dissociation of adsorbed CH$_{3}$CH$_{2}$CH$_{2}$CH$_{3}$ into adsorbed CH$_{3}$CH$_{2}$CH$_{2}$CH$_{2}$ and H on Ru(10-15)
functional: r2SCAN+rVV10//rev-vdW-DF2
remark: the same calculation in rev-vdW-DF2 missed its lab check
activation barrier relative to the adsorbed reactant: 0.49 eV
E$_{TS}$ relative to the gas-phase reactant: -0.58 eV

gas-phase reaction HN(CH3)2 + cyclo[OSiH2OSiH2OSiH2OSiH2] → CH3N(CH3)SiH2OSiH2OSiH2OSiH2OH, second reactant: a molecular model of a siloxane ring of four Si; surface modeled: silica
functional: r2SCAN-D4//ωB97X-D3(BJ)
remark: not checked against measurements
reaction enthalpy ΔH$_{r}$ (298 K): 27.0 kJ/mol

fcc Cu asymmetric Σ75 grain boundary (3 -4 0)/(2 -11 10) (52.2°) with interstitial F, rank 21 among 62 sites, lowest MLIP energy first, solute density 1.04 nm⁻²
functional: LAK + Landauer transport
remark: the same calculation in r2SCAN missed its lab check on pure metals' clean boundaries; the solute changed the boundary's structure; may depend on the cell's size
added area-specific resistance vs. the undoped boundary: 0.049 fΩ m²
resistance-area product: 0.251 fΩ m²
1 − T̄ (T̄ = mean electron transmission probability): 22.6 %
specific Landauer conductance (per unit area): 0.9022 ×10¹⁵ S/m²

α-cristobalite SiO$_{2}$(101) slab bearing 4.9 single silanols (≡Si-OH) per square nanometer of surface, band of the O-H stretch of hydrogen-bonded OH bonded to Si (the 2nd highest in wavenumber of 3 such; one mode per cell) at the reacting site after the step O-H* + Si(nPr)(OMe)3 → O-Si(nPr)(OMe)2* + MeOH, A$_{cell}$ = 1.6 nm²
functional: rev-vdW-DF2
remark: such values missed their lab check in r2SCAN+rVV10; the product may have lower forms
ν̃_harm: 3411 cm-1

a-Si$_{3}$N$_{4}$ with 4.3 NH$_{2}$/nm² and 4.3 NH/nm², reaction RuO4 → RuO4* (in which the surface's Si-N bond parts) at a full inhibitor layer of 1,2,4-triazole (bound by triazole + NH2* → C2H2N3* + NH3; 3.4 per nm²), less one molecule per cell,, slab cell with a surface area of 1.16 nm²
functional: optB88-vdW//r2SCAN+rVV10
remark: not checked against measurements; from a constrained structure, not a true saddle; its edge-sharing tetrahedra may be unusually reactive; one patch of a glass that a learned potential made; the slab has a lower form
ΔE$_{TS}$ (vs. separated reactants): 2.78 eV
activation energy from the adsorbed state: 3.49 eV
ΔE‡ shift of the TS level by the inhibitor (inhibited − uninhibited, best site on each): 2.59 eV

hafnon (HfSiO$_{4}$), nitrogen–vacancy defect pair (N$_{\mathrm{O}}$–V$_{\mathrm{O}}$), charge +2, spin 1/2, about Cs symmetry, nucleus: Hf with 6 O at 2.04 to 2.32 Å and 1 N at 2.20 Å, 2.2 Å from the atom with the most spin
functional: r2SCAN on HSE06 geometries
atomic spin population (Voronoi partitioning): -0.009 electrons

ZnInGaO$_{4}$ in R3m, sodium-on-gallium substitution (Na$_{\mathrm{Ga}}$), ordered cell, q = -2, no phonon-electron scattering, n$_{def}$ = 1e20 cm⁻³, isotropic average
functional: HSE06 (partly with r2SCAN force constants) + T-matrix and Boltzmann transport
remark: the same calculation in r2SCAN missed its lab check on dopants that give free carriers; the real, disordered material conducts heat much less well
lattice thermal conductivity κ$_{L}$ at 300 K in the mass-only approximation for defect scattering: 24.8 W/m·K

dissociation step *CHNH → *CH + *NH on the (111) facet of Ni
functional: harmonic transition-state theory on rev-vdW-DF2
remark: this method missed its lab check on barriers
log10 of the forward rate constant in s⁻¹ at 200 °C: 4.7
log10 of the forward rate constant in s⁻¹ at 300 °C: 6.1
log10 of the forward rate constant in s⁻¹ at 400 °C: 7.2
log10 k$_{b}$ (s⁻¹ per site, unit coverages) at 300 °C: 1.8

gas-phase dissociative electron attachment e⁻ + (CH2SiH2)3 → C3H11Si3⁻ (SMILES [CH]1[SiH2]C[SiH2]C[SiH2]1) + H, parent molecule: 1,3,5-trisilacyclohexane
functional: B2GP-PLYP-D3(BJ)//ωB97X-D3(BJ)
remark: not checked against measurements
minimum energy thermochemically required for the reaction at 0 K: 2.33 eV

reaction IrCp(CO)2* → Ir(CO)2* + (Cp)* on Ir(111)
functional: harmonic transition-state theory on RPBE//rev-vdW-DF2
log10 of the forward rate constant in s⁻¹ at 200 °C: 8.7
log10 of the forward rate constant in s⁻¹ at 300 °C: 9.5
log10 of the forward rate constant in s⁻¹ at 400 °C: 10.0
log10 k$_{b}$ (s⁻¹ per site, unit coverages) at 300 °C: 4.7
log₁₀ of the surface reaction probability per collision from the gas phase at 300 °C: 0.0

chlorinated rutile TiO$_{2}$(110) surface with 2.6 terminal and 2.6 bridging Cl atoms per nm², etch step *TiCl + *O + HF(g) + HF(g) → *TiCl-F + *O-H + HF(g) (HF splitting its H-F bond over TiCl and O, with a second HF as the proton's relay), A = 1.15 nm² per surface cell
functional: r2SCAN+rVV10
remark: includes the strain of a crowded layer; other bonds change too; sensitive to the slab's thickness; the product isn't quite the equation's
ΔE$_{ZPE}$ for the reaction, from isolated reactants to isolated products: 0.09 eV

bare (110)-oriented tantalum surface, surface Ta atom (bonded to H and 10 Ta, and to O of the adsorbate; level with the adsorbate-free surface's top heavy atom) beside reacted H2O (split into OH (on Ta) and H (on Ta)), areal coverage of 0.81 per square nanometer
functional: r2SCAN on r2SCAN+rVV10 geometries
remark: other products may be lower
ground-state Bader charge of Ta: 0.37 e
Bader charge of Ta with the core hole (hole charge included): -0.32 e